Relaxed structures from a DFT study of the reaction SiH3Cl* → SiH2Cl* + H* on Si-terminated MnP-type RhSi(011) (axes b < a < c) precovered with 15.2 F per nm²

They can include metastable forms and reference structures, such as a clean host or a free molecule. Learned potentials proposed many of the starting structures, and made any amorphous part.

A slab (F24Rh48Si48), relaxed in rev-vdW-DF2 with the first 48 atoms held:
120
Lattice="13.2151 0 0 -5.5688 11.9845 0 0 0 25" pbc="T T F"
Si 12.645 1.027 6
Si 5.431 1.414 6
Si 7.949 4.023 6
Si 0.735 4.41 6
Si 3.253 7.019 6
Si 9.255 7.406 6
Si -1.443 10.016 6
Si 4.559 10.403 6
Rh 10.353 0.718 6.726
Rh 1.421 2.201 6.726
Rh 5.657 3.714 6.726
Rh 9.94 5.197 6.726
Rh 0.961 6.71 6.726
Rh 5.244 8.194 6.726
Rh -3.735 9.707 6.726
Rh 0.548 11.19 6.726
Rh 3.475 0.243 6.992
Rh 7.711 1.756 6.992
Rh -1.221 3.239 6.992
Rh 3.015 4.752 6.992
Rh 7.298 6.235 6.992
Rh -1.681 7.748 6.992
Rh 2.602 9.231 6.992
Rh 6.838 10.744 6.992
Si 3.701 2.543 7.718
Si 9.702 2.93 7.718
Si -0.995 5.539 7.718
Si 5.006 5.926 7.718
Si 7.524 8.535 7.718
Si 0.31 8.922 7.718
Si 2.828 11.531 7.718
Si -4.386 11.918 7.718
Si 0.161 2.173 8.795
Si 6.162 2.559 8.795
Si 8.68 5.169 8.795
Si 1.466 5.556 8.795
Si 3.984 8.165 8.795
Si -3.23 8.552 8.795
Si -0.712 11.161 8.795
Si 5.289 11.548 8.795
Rh 6.848 0.35 9.521
Rh 11.084 1.863 9.521
Rh 2.152 3.346 9.521
Rh 6.388 4.859 9.521
Rh -2.544 6.343 9.521
Rh 1.692 7.856 9.521
Rh 5.975 9.339 9.521
Rh -3.004 10.852 9.521
Rh 8.426 2.913 9.733
Rh -0.467 4.387 9.748
Rh 3.731 5.915 9.745
Rh 8.053 7.383 9.719
Rh 3.34 10.361 9.73
Rh 4.223 1.378 9.758
Rh -0.952 8.913 9.806
Rh 7.582 11.918 9.809
Si 9.125 0.722 10.455
Si 1.963 1.095 10.495
Si 4.426 3.714 10.479
Si 10.454 4.068 10.475
Si 5.763 7.078 10.473
Si 8.276 9.694 10.532
Si 1.065 10.096 10.494
Si -0.294 6.699 10.559
Si 11.672 0.663 11.619
Si 0.879 3.308 11.627
Si 9.415 6.354 11.584
Si 2.182 6.702 11.631
Si 4.651 9.408 11.6
Si -2.443 9.709 11.641
Si 5.537 0.389 11.658
Si 6.966 3.731 11.677
Rh 7.559 1.436 12.116
Rh 7.041 6.031 12.148
Rh 2.401 9.027 12.132
Rh 3.232 0.003 12.164
Rh 11.733 3.034 12.191
Rh 2.914 4.473 12.231
Rh -1.824 7.437 12.211
Rh 6.662 10.359 12.164
Rh 0.666 1.121 12.388
Rh 5.038 2.729 12.426
Rh 9.282 4.199 12.431
Rh 4.399 7.089 12.405
Rh -0.143 10.194 12.408
Rh 4.122 11.752 12.428
Rh 0.229 5.509 12.5
Rh 8.849 8.609 12.459
Si 5.113 4.975 13.329
Si 10.382 1.69 13.696
Si -1.947 4.891 13.729
F 7.597 7.245 13.75
F -5.071 11.102 13.819
F 3.503 1.919 13.873
F 0.774 8.447 14.048
F -2.412 6.416 14.223
Si 2.352 3.217 14.337
F 6.035 9.418 14.33
F -2.787 11.359 14.345
F 1.234 1.963 14.425
F 9.075 2.403 14.406
Si 0.806 6.813 14.373
Si 4.854 8.285 14.392
Si -3.764 10.006 14.393
F -2.477 9.018 14.703
F 1.128 4.303 14.759
F 3.578 9.218 14.755
F 5.488 4.835 14.878
F 2.314 6.688 14.909
F 11.209 1.165 14.964
F 6.268 1.558 15.086
F 0.096 11.055 15.141
F -1.819 4.241 15.19
F 3.142 3.394 15.716
F -0.112 6.712 15.663
F 5.169 7.467 15.71
F 2.482 11.807 15.68
Si 6.531 0.195 15.841
F -4.497 9.847 15.795
F 6.138 0.315 17.35
